Crystal  System  Theory  Remark  Segregation energy relative to a substitutional site in bulk NiSi (negative = favorable segregation) [eV]
Cu_Si at the (110) twin boundary of MnP-type NiSi  solute swapped for a Si atom 1.9 Å from the plane of the boundary, one per 0.68 nm² of boundary area  DFT-r2SCAN  not checked against measurements  -0.20